| Compound | Space group | System | Theory | Remark | Surface energy γ [J/m^2] | experiment |
|---|---|---|---|---|---|---|
| B1 sodium bromide(001) surface | - | 9.1 Å film | PBE | - | 0.12 | surface energy 0.178 J/m² ((001) face, extrapolated to 0 K, cleavage or contact angle) |
| Na6SiTe | P-6m2 | (11-20) surface, 13.3 Å film | LDA | doubtful: it includes the strain energy of another functional's geometry | 0.33 | - |
| MoGeSi(110) surface | I4mm | 11.5 Å film | PET-OMAD-S (machine-learned potential) | - | 1.85 | - |
| silicon carbide(010) surface | Cm | 7.0 Å film | PET-MAD-S 1.6 (machine-learned potential) | - | 1.29 | SiC (hexagonal, P63mc): mean surface energy 3 J/m² |